compound, symmetry, case, method, remark, result
sinoite (Si2N2O), -, "P–F complex (P_Si–F_O), C1-symmetric defect with net charge -2", HSE06 at r2SCAN's lattice, -, bond length F-Si (at the defect) 1.575 Å
the aqueous cleavage of the Si-N bond of Si(NHSiH3)F2-NHSiH3 (a cluster model of silicon nitride) by H2F3⁻, -, "3 further explicit waters, etchant at 1 mol/L, associative path", B3LYP-D4/C-PCM, "this method missed its lab check; rough, as its top isn't a saddle; ωB97M-V's Si-N barriers are far below those from measured etch rates", Gibbs energy rise at 25 °C (between the two points that set ωB97M-V's barrier) 53.5 kJ/mol
O-vacancy defect in a-In-Ga-Sn-O of metal composition In:Ga:Sn = 4:1:1 (atomic), -, average over sites, r2SCAN + transition-state theory, "a learned potential made the glass; not checked against measurements; leaves out hops that are too fast for the theory, which lowers the mean", "log10 of the lowest-barrier hop's rate per second (charge +2, the vacancy moves, at 100 °C) 4.1; log10 of the lowest-barrier hop's rate per second (charge +2, the vacancy moves, at 250 °C) 6.7; log10 of the lowest-barrier hop's rate per second (charge +2, the vacancy moves, at 400 °C) 8.1"
monoclinic HfO2, -, "vacancy–S complex (V_O–S_O), 3-fold Hf-coordinated O site (mean distance 2.08 Å) and 3-fold Hf-coordinated O site (mean distance 2.08 Å), total magnetic moment 0 μB for q = +2 and 1 μB for q = +1, metastable configuration for q = +1", HSE06, it has rearranged away from the named sites, mass-weighted displacement ΔQ between the charge states (+2/+1) 4.16 amu^½ Å; largest displacement of an atom between the charge states (+2/+1) 0.29 Å
one Fe atom on free-standing monolayer 1H-MoSe2 with a vacancy of one Mo and all its six Se neighbours, -, where it lands, r2SCAN+rVV10, -, Bader charge of Fe 0.43 e; Hirshfeld moment of Fe 3.42 μB; net spin moment 6 μB; shortest Fe-Se distance 2.40 Å; shortest Fe-Mo distance 2.77 Å
beta-Ga2O3, #12, "Mg–In complex (Mg_Ga–In_Ga), charge +1, spin 1, on the Ga site with 6 O at a mean 2.00 Å and the Ga site with 6 O at a mean 2.00 Å, about C1 symmetry, nucleus: Ga with 4 O at 1.81 to 1.91 Å, 3.65 Å from the atom with the most spin", HSE06, the isotropic part lacks core polarization, isotropic ⁶⁹Ga hyperfine coupling a -39.8 MHz; axial ⁶⁹Ga hyperfine coupling b (A∥ = a + 2b) 1.10 MHz
HfOF2 (amorphous), -, "reaction Hf(NH3)* + 4 F* → Hf vacancy + HfF4(NH3)(g) at a top Hf atom (originally bonded to 6 F), surface unit cell of 1.39 nm²", RPBE//r2SCAN+rVV10, not checked against measurements; a state may be metastable; one site of one small amorphous model, desorption energy of the etch product 0.85 eV
monoclinic ZrO2, P21/c, "Al on Zr's site next to N on O's site, charge -1, spin 1/2, on the O site with 3 Zr at a mean 2.09 Å, about C1 symmetry, nucleus: O with 1 Al at 1.86 Å and 2 Zr at 2.02 to 2.14 Å, 2.76 Å from the atom with the most spin", r2SCAN on HSE06 geometries, this charge is never the stable one, quadrupole coupling eQVzz/h of ¹⁷O -0.76 MHz; net spin on the atom (in its Voronoi cell) 0.017 electrons
a-In-Ga-O (cation ratio In:Ga = 2:1), -, "O atom (bonded to 3 In; 2.82 Å from the defect) at interstitial H (charge -1; as H on metal; nearest metals Ga at 1.7 Å, In at 1.9 Å, In at 2.9 Å, In at 3.2 Å and Ga at 3.6 Å)", LAK on r2SCAN geometries, such values missed their lab check; a learned potential made the glass; usually not the lowest form at this charge, quadrupole coupling C_Q of ¹⁷O 5.27 MHz
Ge4Se3S, #2, "Te on the S site (Te_S), ordered alloy, elemental reference states for all atomic chemical potentials", HSE06, not checked against measurements, formation energy with Fermi level in mid gap 0.56 eV; most stable charge with Fermi level in mid gap 0.00 e; formation energy with Fermi level at valence band top (charge 0) 0.56 eV
amorphous In-Ga oxide (In:Ga = 1:1), -, "O atom (neighbours Ga at 1.94 Å (which has 3 O), In at 2.13 Å (5 O), In at 2.17 Å (6 O); 2.64 Å from the defect) at an O vacancy holding one H (charge -1; as H on metal; the missing O was bonded to 2 In and 2 Ga; nearest metals Ga at 1.9 Å, In at 2.1 Å, In at 2.2 Å, Ga at 2.3 Å and Ga at 3.6 Å)", r2SCAN, "such values missed their lab check; a learned potential made the glass; metals trap two of the electrons, and in HSE06 such forms are almost never as stable as charge +1", quadrupole coupling C_Q of ¹⁷O 5.16 MHz; field-gradient asymmetry η 0.21
amorphous SiO2 with 4.1 F/nm², -, "etch step (*O)2SiF2 + Cl(g) → (*O)SiClF2 + *O• (Cl• breaking the Si-O back bond, from the Si side), initial first coordination shell of one Si: F at 1.56, 1.58 Å and O at 1.60, 1.61 Å, in-plane cell area 1.45 nm²", RPBE//r2SCAN+rVV10, "r2SCAN+rVV10 missed its lab check on barriers; a lower path may exist; one patch of a glass that a learned potential made; one site of one small amorphous model; semilocal DFT tends to lower or remove radicals' barriers; the surface is metastable, as it has a lower form", activation barrier (from the adsorbed state) 1.41 eV; reverse barrier 0.43 eV; overall barrier (largest rise from any state to a later one) 1.50 eV
GaP, F-43m, "recoiling Ga atom, bonded to 4 P, 144-atom cell at 0 K, kicked along [-1 -0.72 0.65], 11° from pointing at a bonded neighbour, on a line that passes 0.5 Å from the P atom 2.3 Å ahead", r2SCAN molecular dynamics, -, greatest kinetic energy of any other atom (after a recoil of 6.91 eV) 3.5 eV; greatest kinetic energy of any other atom (after a recoil of 8.29 eV) 4.3 eV; greatest kinetic energy of any other atom (after a recoil of 9.95 eV) 5.4 eV; greatest kinetic energy of any other atom (after a recoil of 11.9 eV) 6.6 eV; greatest kinetic energy of any other atom (after a recoil of 14.3 eV) 8.2 eV; greatest kinetic energy of any other atom (after a recoil of 15.7 eV) 9.1 eV
"(Li, Hf) co-doped layered hexagonal GaN with 2.08% Li and 4.17% Hf on the cation sites, layers held flat", -, "fully relaxed Ga45Hf2LiN48 supercell, one special quasi-random structure", LDA, the same calculation in HSE06 missed its lab check, calculated band gap (counting any defect levels) 1.57 eV
β-Si3N4(0001) with 6.0 F and 6.0 NH per nm², -, "etch step (*N)2(*NH)SiF + HF(g) + H2O(g) → (*N)(*NH)SiF2 + *NH + H2O(g) (HF breaking the Si-N back bond (to *N), with H2O as the proton's relay), 1.50 nm² cell", rev-vdW-DF2//r2SCAN+rVV10, not checked against measurements; a better way to the gas may need less, desorption energy of the gaseous product 0.41 eV
amorphous In-Ga-Zn oxide (In:Ga:Zn = 5:1:6), -, "O atom (bonded to 4 Zn; 2.63 Å from the defect) at interstitial H (charge -1; as H on metal; nearest metals Zn at 1.7 Å, Zn at 1.9 Å, In at 2.3 Å, Zn at 2.5 Å and Zn at 3.1 Å)", LAK on r2SCAN geometries, such values missed their lab check; a learned potential made the glass; usually not the lowest form at this charge; includes a lasting rearrangement of the glass, quadrupole coupling C_Q of ¹⁷O 1.78 MHz
Hf in place of one Sc atom 2.6 Å below the Sc-terminated ScSi(010) surface, -, axes c < a < b, BEEF-vdW on rescaled rev-vdW-DF2 geometries, the same calculation in rev-vdW-DF2 missed its lab check on pure metals, "substitution energy (Hf taken from solid Hf, Sc returned to solid Sc) 0.12 eV"
an antiparallel bilayer of WS2 sliding from AbA BaB to AbA CbC stacking, -, "sites lettered from the bottom, anions in capitals", optB86b-vdW, not checked against measurements, peak interlayer shear stress (out of AbA BaB stacking) 574 MPa
16-formula-unit rock-salt MgO supercell with 1 B_Mg and 1 N_O, -, "most stable arrangement identified, unstressed, Cm (No. 8), pseudo-cubic frame a ≤ b ≤ c, mechanically clamped monodomain at 0 K", PBEsol, "not checked against measurements; r2SCAN+rVV10 misses the rise in permittivity seen in real (Be,Mg)O films", permittivity between fields of ±1 MV/cm (along c) 10.7; polarization induced by 1 MV/cm (along c) 0.86 μC/cm²; energy density stored at 1 MV/cm (along c) 0.43 J/cm³
CH3OH(ads) → CH3O(ads) + H(ads) on Rh(211) at a CO precoverage of 9.4 nm⁻², -, 1.07 nm² surface supercell, harmonic transition-state theory on rev-vdW-DF2, "this method missed its lab check on clean surfaces' barriers; the layer rearranges into a higher form than its reference, and a lower one may exist; any barrier to entering the layer is left out", "log10 of the reaction probability per collision from the gas (300 °C, if the layer doesn't block it) -4.7"
diamond-cubic Ge, -, "Sn–N complex (Sn_Ge–N_Ge), most stable geometry for each charge state", HSE06, -, "relaxation volume (charge -1, Fermi level at the valence band top) -10.0 Å³; relaxation volume (charge -1, Fermi level at the conduction band bottom) -18.2 Å³; slope of the formation energy with tensile biaxial strain in the (001) plane (charge -1, Fermi level at the valence band top, minimum over orientations) 29 meV/%; slope of the formation energy with tensile biaxial strain in the (001) plane (charge -1, Fermi level at the valence band top, maximum over orientations) 119 meV/%; slope of the formation energy with tensile strain under uniaxial stress along [110] (charge -1, Fermi level at the valence band top, minimum over orientations) -52 meV/%; slope of the formation energy with tensile strain under uniaxial stress along [110] (charge -1, Fermi level at the valence band top, maximum over orientations) 98 meV/%"
α-Al2O3, #167, "Re on the Al site (Re_Al), charge -1, spin 1/2, about C1 symmetry, nucleus: Al with 6 O at 1.85 to 2.00 Å, 3.55 Å from the atom with the most spin", HSE06, the isotropic part lacks core polarization, principal ²⁷Al hyperfine value (smallest in size) 16.6 MHz; principal ²⁷Al hyperfine value (middle in size) 16.8 MHz; principal ²⁷Al hyperfine value (largest in size) 20.6 MHz
outward diffusion of O at the Al/Co-terminated CoAl(110) surface, -, "the most weakly bound atom of an adsorbed layer of 4.4 O atoms/nm² (3 per cell), with the others left on the surface, from its most stable site up to 2.15 Å deep to that on the surface", rev-vdW-DF2 + harmonic transition-state theory, not checked against measurements; a lower route may have been missed; the saddle leads to a state with another adatom moved, log10 of the rate constant in s⁻¹ (200 °C) 6.9; log10 of the rate constant in s⁻¹ (300 °C) 8.0; log10 of the rate constant in s⁻¹ (400 °C) 8.7
dissociation of Al(Me-amd)(CH3)2* into Al(CH3)2* and Me-amd* on Cu(111), -, "Me-amd: N,N'-dimethylacetamidinate", harmonic transition-state theory on rev-vdW-DF2, this method missed its lab check on barriers, log10 of the reaction probability per collision from the gas (300 °C) -2.6
"La:HfO2 in the non-polar Pbcn phase, with La on 6.25% of cation sites and compensating V_O on 1.56% of O sites", -, "in-plane lattice fixed to the polar phase's (001) plane at -3% biaxial strain, most stable orientation of this phase, one Hf30La2O63 special quasirandom structure", r2SCAN+rVV10, -, volume per cation site 36.00 Å³; mean in-plane stress (positive if tensile) -6.4 GPa
reaction ZrCpCl3* → Zr(cyclo[CCHCHCHCH])Cl3* + H* on Al-terminated D023-ZrAl3(110), -, -, rev-vdW-DF2, this method missed its lab check; further bonds break past the saddle, activation barrier from the adsorbed reactant 0.88 eV; energy of the transition state relative to the gas-phase reactant -0.76 eV
Zn2SiO4 in the amorphous state, -, "reaction Zn-O + H2 → Zn-H + H-O of one molecule with one Zn-O bond, mean from a sample of 3 typical bonds", r2SCAN on r2SCAN+rVV10 geometries, "barely checked against measurements; a learned potential made the glass; probably about 0.2 eV too low, to judge by coupled cluster on molecules; the search is unsure in glasses with a metal; reducing the cations instead may be far more favourable; at some sites a higher saddle may lie on the way", transition-state energy (relative to the free gas and the empty glass) 1.83 eV
AuAl2, #225, "Ge on the Au site (Ge_Au), element-rich limits at μi = μi(pure element) or where a vacancy formation energy reaches zero, other compounds neglected", PBEsol on r2SCAN geometries, not checked against measurements, "solution energy (Au-rich, Ge from bulk Ge) 1.41 eV; solution energy (Al-rich, Ge from bulk Ge) 0.05 eV"
reaction Sc(acac)3* → Sc(acac)2* + acac* on Al/Sc-terminated Al3Sc(111) precovered with 10.3 Sc per nm², -, "2.03 nm² cell, acac: acetylacetonate", optB88-vdW//rev-vdW-DF2, the same calculation in rev-vdW-DF2 missed its lab check on clean surfaces' barriers; the saddle has no imaginary mode on a rigid slab; it binds differently on the clean surface, "energy of the transition state less that on the clean surface, both relative to the gas -9.02 eV"
diamond (C), -, "Mg–As complex (Mg_C–As_C), charge 0, spin 1/2, about C3v symmetry, nucleus: C with 4 C at 1.54 to 1.57 Å, 3.4 Å from the atom with the most spin, mean of 3 alike", HSE06, -, isotropic ¹³C hyperfine coupling a 10.2 MHz; axial ¹³C hyperfine coupling b (A∥ = a + 2b) 0.67 MHz; net spin on the atom (in its Voronoi cell) 0.006 electrons; net s spin on the atom (in its PAW sphere) 0.001 electrons; net p spin on the atom (in its PAW sphere) 0.003 electrons
CdTe, #216, "one-dimensional strain normal to (110), laterally clamped", PBEsol, past the first instability in r2SCAN, true tensile stress (at 18% tensile strain) 6.98 GPa; true tensile stress (at 21% tensile strain) 7.17 GPa; true tensile stress (at 24% tensile strain) 7.14 GPa; true tensile stress (at 27% tensile strain) 6.93 GPa
LaAlO3 in the amorphous state, -, "reaction Al-O + H2S → Al-SH + H-O of one molecule with one Al-O bond, attack on Al with 4 O ligands, at one bond of length 1.73 Å selected for a low TS, leaving O attached to 2 Al and 1 La at 114° and 138° relative to the bond", rev-vdW-DF2 on r2SCAN+rVV10 geometries, "barely checked against measurements; a learned potential made the glass; other bonds change too; probably about 0.2 eV too low, to judge by coupled cluster on molecules; the search is unsure in glasses with a metal; the attacked bond doesn't fully break", activation barrier (from the molecule's lowest state beside the bond) 0.06 eV